zinc-blende AlAs (F-43m), O-H pair (O_As–Hᵢ), energetically preferred configuration in each charge state by HSE (remark: not checked against measurements) => change in formation energy at a hydrostatic volume change of -1.5% (charge +2, Fermi level at the valence band top) 24 meV, change in formation energy at a hydrostatic volume change of +1.5% (charge +2, Fermi level at the valence band top) -31 meV, change in formation energy at -2% biaxial strain in the (001) plane in the most favourable orientation (charge +2, Fermi level at the valence band top) 10 meV, change in formation energy at +2% biaxial strain in the (001) plane in the most favourable orientation (charge +2, Fermi level at the valence band top) 118 meV, change in formation energy at -1% strain under uniaxial stress along [110] in the most favourable orientation (charge +2, Fermi level at the valence band top) 51 meV, change in formation energy at +1% strain under uniaxial stress along [110] in the most favourable orientation (charge +2, Fermi level at the valence band top) 29 meV